Simulation summary

a-InGaZnO4 (low density, 5.53 g/cc), O atom (of a hydroxyl; neighbours Ga at 1.88 Å (which has 4 O), In at 2.18 Å (5 O); H at 0.988 Å; 0.99 Å from the defect) at interstitial H (charge +1; as a hydroxyl; nearest metals Ga at 2.3 Å, In at 2.8 Å, In at 2.9 Å, In at 3.2 Å and In at 3.3 Å) by HSE06 on r2SCAN geometries (remark: such values missed their lab check; a learned potential made the glass) → nuclear quadrupole coupling constant C_Q of ¹⁷O 7.48 MHz, EFG tensor asymmetry 0.42